Calculated properties

Q: What does r2SCAN+rVV10 give for Ca-Ge co-doped h-BN-like AlN (12.5% Ca, 12.5% Ge of cation sites), constrained to be planar (zero external stress, random alloy modelled by one Al36Ca6Ge6N48 SQS) (remark: not checked against measurements)?
A: The E − E_wz is 270.3 meV per formula unit.

Task: estimate the HSE06 on r2SCAN+rVV10 geometries result for zinc blende AlN with Y on 33.3% of the cation sites (stress-free, one quasi-random Al32Y16N48 cell) (remark: not checked against measurements).
Answer: E − E_wz 104.0 meV per formula unit

Q: What does PBEsol give for Li/Ga co-doped zinc-blende ZnO (4.17% Li and 4.17% Ga, as fractions of cation sites) (zero external stress, random alloy modelled by one Zn44Li2Ga2O48 SQS) (remark: not checked against measurements)?
A: The E − E_wz is 21.2 meV per formula unit.

Q: What does PBEsol give for rock salt Al0.67Sc0.33N with Lu on 16.7% of the cation sites (stress-free, one quasi-random Al24Sc16Lu8N48 cell) (remark: the same calculation in r2SCAN+rVV10 missed its lab check)?
A: The E − E_wz is -7.3 meV per formula unit.

Task: estimate the LDA result for zinc blende ZnO with Ca on 4.17% of the cation sites (stress-free, one quasi-random Zn46Ca2O48 cell) (remark: not checked against measurements).
Answer: E − E_wz 15.4 meV per formula unit

Task: estimate the r²SCAN result for rock salt GaN with Zn on 8.33% of the cation sites and Nb on 4.17% of the cation sites (stress-free, one quasi-random Ga42Zn4Nb2N48 cell) (remark: the same calculation in r2SCAN+rVV10 missed its lab check).
Answer: E − E_wz 847.6 meV per formula unit

Q: What does LDA give for scandium-doped zinc blende AlN, 41.7 at.% on the cation sublattice (zero external stress, random alloy modelled by one Al28Sc20N48 SQS) (remark: not checked against measurements)?
A: The E − E_wz is 63.1 meV per formula unit.

Q: What does r2SCAN+rVV10 give for antimony-doped zinc blende AlN, 25 at.% on the cation sublattice (zero external stress, random alloy modelled by one Al36Sb12N48 SQS) (remark: not checked against measurements)?
A: The E − E_wz is 40.2 meV per formula unit.

Q: What does r²SCAN give for Sr/Ti co-doped zinc-blende GaN (12.5% Sr and 12.5% Ti, as fractions of cation sites) (zero external stress, random alloy modelled by one Ga36Sr6Ti6N48 SQS) (remark: not checked against measurements; sensitive to the k-mesh or electronic state)?
A: The E − E_wz is 24.9 meV per formula unit.

Task: estimate the r²SCAN result for halite-type AlN with indium replacing 25% of the host cations (zero external stress, random alloy modelled by one Al36In12N48 SQS) (remark: the same calculation in r2SCAN+rVV10 missed its lab check).
Answer: E − E_wz 508.4 meV per formula unit

Q: What does PBEsol give for beryllium-doped zinc blende ZnO, 16.7 at.% on the cation sublattice (zero external stress, random alloy modelled by one Zn40Be8O48 SQS) (remark: not checked against measurements)?
A: The E − E_wz is 9.9 meV per formula unit.

Q: What does HSE06 on r2SCAN+rVV10 geometries give for gadolinium-doped zinc blende GaN, 16.7 at.% on the cation sublattice (zero external stress, random alloy modelled by one Ga40Gd8N48 SQS) (remark: not checked against measurements)?
A: The E − E_wz is 50.6 meV per formula unit.